optB88-vdW//r²SCAN+rVV10 gives the reaction [C6H4N3]* + MoCl5 → Cl* + [C6H4N3]MoCl4 at a full inhibitor layer of benzotriazole (bound by benzotriazole + OH* → C6H4N3* + H2O; 2.1 per nm²), less one molecule per cell, on amorphous SiO2 with 4.1 OH per nm² (1.45 nm² cell) (remark: not checked against measurements; one patch of a glass that a learned potential made; the reference layer relaxed to a lower form; the slab has a lower form) a ΔE_rxn (separated reactants → adsorbed products) of -0.56 eV and an overall reaction energy, separated reactants to separated products of 0.72 eV.

DFT-PBEsol predicts that the band of the antisymmetric C-H stretch of CH3 bonded to N (the lower in wavenumber of 2 such; 3 modes per cell) at the reacting site after the step N-H* + Hf(NMe2)4 → N-Hf(NMe2)3* + HNMe2 on β-Si3N4(0001) surface terminated with 6.0 NH2 and 6.0 NH per nm² (1.5 nm² supercell) (remark: the product may have lower forms) has a bond length averaged over the stretching bonds of 1.115 Å.

LAK on r²SCAN geometries predicts that an O atom (neighbours Ga at 1.93 Å (which has 3 O), Zn at 1.96 Å (3 O), Zn at 2.01 Å (4 O), Zn at 2.18 Å (6 O); 2.59 Å from the defect) at an O vacancy holding one H (charge 0; as H on metal; the missing O was bonded to 2 Ga and 2 Zn; nearest metals Ga at 1.8 Å, Ga at 1.8 Å, Zn at 2.3 Å, Zn at 2.3 Å and Zn at 3.5 Å) in amorphous gallium-zinc oxide (1:1 Ga:Zn) (remark: a learned potential made the glass; this form is never the stable one in HSE06) has a spin-up minus spin-down s-electron count in the atomic PAW sphere of 0.008 electrons and a p contribution to the atom's net spin in its projector augmented-wave (PAW) sphere of 0.062 electrons.

DFT-HSE06 predicts that monoclinic (P21/c) HfO2 with Ce on 12.5% of the cation sites (stress-free, one quasi-random Hf28Ce4O64 cell) (remark: not checked against measurements) has an average high-frequency dielectric constant ε∞ of 4.40.

LC-ωPBE-D3(BJ)/SMD//B3LYP-D4 gives the aqueous reaction H2O2 + [Si(OH)3(BH3)]⁻ → H2O + [Si(OH)3(OBH3)]⁻ (undissociated molecules at 1 mol/L in pure water, no explicit solvent) (remark: checked against only a few measurements) a change in Gibbs energy on reaction at 25 °C of -477.7 kJ/mol.

LAK with a full core hole on r²SCAN geometries gives an O atom (neighbours In at 2.05 Å (which has 5 O), In at 2.09 Å (6 O), In at 2.25 Å (6 O), In at 2.47 Å (6 O)) in amorphous indium-gallium oxide (3:1 In:Ga) (defect-free melt-quenched model 1, after rearrangement to a lower-energy configuration, 1 eV broadening, energies calibrated against the measured peak of ZnO) (remark: not checked against measurements; a learned potential made the glass) a peak absorption cross section at the oxygen K edge (1st peak out of 3) of 0.83 Mb, a σ_abs at O K-edge peak 2 of 3 of 0.77 Mb and an O K-edge NEXAFS cross section at the 3rd of 3 maxima of 0.66 Mb.

r²SCAN-D4//ωB97X-D3(BJ) gives gaseous HfCp(NH2) (name: amido(cyclopentadienyl)hafnium) (remark: not checked against measurements) an IP_vert of 6.27 eV, an adiabatic ionization energy of 5.84 eV, an electron affinity (vertical) of 0.31 eV, an EA_ad of 0.35 eV and a vertical photodetachment energy of the anion of 0.33 eV.

DFT-PBEsol predicts that ordered Be-for-Ga substitution (1 per 8 Ga sites) in gallium arsenide (GaAs) (space group F-43m, #216) (modeled as electrically neutral Ga7BeAs8 in a F-43m cell) has a mean lattice parameter ⟨a⟩ (host-cell basis) of 5.589 Å.

PBEsol on HSE06 geometries predicts that a vacancy of Ga in wurtzite GaN (space group P63mc) (charge 0, spin 3/2, about C3v symmetry, nucleus: Ga with 4 N at 1.91 to 1.97 Å, 1.91 Å from the atom with the most spin, mean of 3 alike) has a CQ(⁶⁹Ga) of 10.8 MHz and a Voronoi spin population of the atom of 0.000 electrons.

DFT-r2SCAN gives ZrBi2 (space group Pnnm) (r2SCAN structure, axes c < a < b) (remark: without dispersion, so weakly bound layers or chains may lie too far apart) a ballistic conductance per unit area across the (001) plane of 0.0924 ×10¹⁵ S/m², a ballistic conductance per unit area across the (100) plane of 0.0658 ×10¹⁵ S/m², a ballistic conductance per unit area across the (010) plane of 0.108 ×10¹⁵ S/m², a ballistic conductance per unit area across the (110) plane of 0.0802 ×10¹⁵ S/m², a ballistic conductance per unit area across the (101) plane of 0.0900 ×10¹⁵ S/m² and a ballistic conductance per unit area across the (011) plane of 0.0942 ×10¹⁵ S/m².

PBEsol on r²SCAN geometries gives Be on Ti's site in amorphous Ti42C17N41 (mean over sites) (remark: not checked against measurements; a learned potential made the glass) a substitution energy with bulk Be and bulk Ti as reference states of 2.26 eV.

rev-vdW-DF2 gives an adlayer of dmbd on Ru(0001) (1.59 nm² cell, dmbd: 2,3-dimethylbutadiene) (remark: not checked against measurements; a forced packing, past saturation; lies above a mixture of thinner and denser layers in rev-vdW-DF2) an adsorption energy per adsorbate averaged over the adlayer, 3.1 per square nanometre, negative if bound of -1.56 eV.

rev-vdW-DF2 with spin-orbit coupling gives a 4-layer stack of H-MoTe2 in AbA BcB CaC AbA stacking (stacking written from the bottom layer up, anion sites capitalized, field-effect doping with two symmetric gates, 300 K electronic temperature, no relaxation upon doping) (remark: not checked against measurements) a fraction of the 2DEG in layer 1 from the bottom at sheet density ns = 0.3×10¹³ cm⁻² of 0.34, a fraction of the 2DEG in layer 2 from the bottom at sheet density ns = 0.3×10¹³ cm⁻² of 0.41, a fraction of the 2DEG in layer 3 from the bottom at sheet density ns = 0.3×10¹³ cm⁻² of 0.21, a fraction of the 2DEG in layer 4 from the bottom at sheet density ns = 0.3×10¹³ cm⁻² of 0.05, a fraction of the 2DEG in layer 1 from the bottom at sheet density ns = 1×10¹³ cm⁻² of 0.33 and a fraction of the 2DEG in layer 2 from the bottom at sheet density ns = 1×10¹³ cm⁻² of 0.38.

LDA on r²SCAN+rVV10 geometries predicts that a 180° domain wall on the (010) plane of Pca2_1 Zr0.75Hf0.25O2 (with the tetragonal pattern kept and the polar layers shifted by half a cell, cations ordered with one Hf in each 12-atom cell) (remark: not checked against measurements; the cell's two walls differ) has a domain wall formation energy (DWE) of 316 mJ/m² and a barrier for rigid one-step wall motion, O staying in its cation tetrahedron of 64.1 mJ/m².

HSE06 on r²SCAN geometries predicts that an H on metal at an O vacancy holding two H (charge 0) in amorphous In2O3 (remark: such values missed their lab check, which had only other elements; a learned potential made the glass; some sites aren't minima in HSE06; some sites include a lasting rearrangement of the glass) has an arithmetic mean of the ²H C_Q magnitudes at 8 sites of 0.054 MHz, a min abs(C_Q) for ²H over 8 sites of 0.046 MHz, a magnitude of the ²H NQCC C_Q, highest of 8 sites of 0.070 MHz and a 1σ dispersion in the magnitude of C_Q (e²qQ/h) for ²H over 8 sites of 0.008 MHz.

DD-r²SCAN predicts that interstitial O next to interstitial O in alpha-Al2O3 (space group R-3c) (in its lowest form at each charge) (remark: the supercell may bias an open shell's anisotropy; not checked against measurements) has a ∂E^f/∂ε_biax, (001) plane, tensile ε > 0, q = +1, EF = VBM of -503 meV/%, a dE_f/dε for uniaxial stress ∥ [100] (ε > 0 in tension, q = +1, EF = E_VBM, min. over orientations) of -240 meV/% and a max. dE_f/dε over orientations (uniaxial stress ∥ [100], tensile ε > 0, q = +1, EF = E_VBM) of -115 meV/%.

DFT-r2SCAN gives a complex of N at a substitutional site and interstitial N (N_Si–N_i) in c-Si (charge 0, C2 symmetry, local vibrational mode: the 3rd highest of 4, shared by the defect's N and N) a fraction of the mode's kinetic energy on a Si atom 1.82 Å from the defect's N atom (smaller fraction of 2 such atoms) of 0.03 and an angle between ⟨111⟩ and the displacement of the other of the two N atoms in the defect of 8 degrees.

DFT-HSE06 predicts that Ga_Al near the a-Al2O3/a-InGaZnO4 interface (5.1 Å into the amorphous Al2O3 from interface 1, at a site bonded to 5 O, Fermi level at the VBM of amorphous InGaZnO4, against α-Ga and fcc Al) (remark: one site in one model; a hybrid's energy for a metal is a doubtful reference; not checked against measurements) has a formation energy of the defect with charge q = 0 of 3.16 eV.

r²SCAN+rVV10 predicts that one copper atom on free-standing graphene with a six-atom hole (one ring) whose 6 rim atoms each carry one fluorine atom (remark: not checked against measurements; a trap on the path costs more to leave) has an Eb for penetration through the sheet, from the landing site of 0.92 eV.

r²SCAN+rVV10 predicts that W substitutional at the Zr site of freestanding single-layer 1T-ZrS2 (remark: such values missed their lab check) has a (2+/+) thermodynamic transition level above the valence band edge of 0.29 eV, a (2+/+) thermodynamic transition level below the conduction band edge of 1.25 eV, an absolute (+2/+1) transition level (vacuum level = 0) of -6.51 eV, a (+/0) thermodynamic transition level above the valence band edge of 0.72 eV, a (+/0) thermodynamic transition level below the conduction band edge of 0.81 eV and an absolute (+1/0) transition level (vacuum level = 0) of -6.08 eV.

binary-encounter-Bethe (BEB) theory on Hartree-Fock orbitals with an ωB97M-V threshold predicts that gaseous CuCl(thf) (name: chloro(tetrahydrofuran)copper) (remark: not checked against measurements; its ionization threshold is unsure; Hartree-Fock's electronic state may differ from DFT's) has an electron-impact ionisation rate coefficient for Maxwellian electrons at kT = 2 eV of 5.6e-16 m³/s, an electron-impact ionisation rate coefficient for Maxwellian electrons at kT = 3 eV of 3.7e-15 m³/s, an electron-impact ionisation rate coefficient for Maxwellian electrons at kT = 5 eV of 2.1e-14 m³/s and an electron-impact ionisation rate coefficient for Maxwellian electrons at kT = 10 eV of 1.1e-13 m³/s.

ωB97M-V//ωB97X-D3(BJ) predicts that gaseous ReCl (name: rhenium monochloride) (remark: not checked against measurements) has a vertical photodetachment energy of the anion of 2.04 eV.

ωB97M-V without VV10//ωB97X-D3(BJ) gives gaseous MoS (name: molybdenum monosulfide) (remark: not checked against measurements) a static isotropic electronic polarizability α_iso of 12.5 Å^3.

HSE06 on r²SCAN geometries gives an In atom (bonded to 5 O; 3.25 Å from the defect) at an O vacancy holding one H (charge -1; as H on metal; the missing O was bonded to 3 In; nearest metals In at 1.7 Å, In at 1.9 Å, In at 2.4 Å, Ga at 3.4 Å and In at 3.4 Å) in amorphous indium-gallium oxide (1:1 In:Ga) (remark: such values missed their lab check, which had only other elements; a learned potential made the glass; metals trap two of the electrons, and in HSE06 such forms are almost never as stable as charge +1) an indium-115 quadrupolar coupling C_Q of 169 MHz.